Calculated properties

Crystal & Space group & Method & Remark & Energy relative to the P2/m structure [meV/atom] \\
\hline
tetragonal MnFe$_{3}$ & P4/mmm, no. 123 & WC & doubtful: it includes the strain energy of another functional's geometry & -6.58 \\